Simulation summary

formula & symmetry & case & functional & remark & isotropic ¹¹¹Cd hyperfine coupling a [MHz] & axial ¹¹¹Cd hyperfine coupling b (A∥ = a + 2b) [MHz] \\
\hline
wurtzite AlN & P63mc & Cd on Al's site, charge 0, spin 1/2, about C3v symmetry, nucleus: Cd with 4 N at 2.12 to 2.26 Å, part of the defect, 2.26 Å from the atom with the most spin & HSE06 & the isotropic part lacks core polarization & 431 & -57.0 \\
GaN & - & (Ca$_{Ga}$–Cd$_{Ga}$) defect complex, charge +1, spin 3/2, about C1 symmetry, nucleus: Cd with 4 N at 2.12 to 2.17 Å, part of the defect, 4.01 Å from the atom with the most spin & DD-PBE0 on HSE06 geometries & a state with opposed spins is lower; the ground state is unsure; the isotropic part lacks core polarization & 219 & -8.25 \\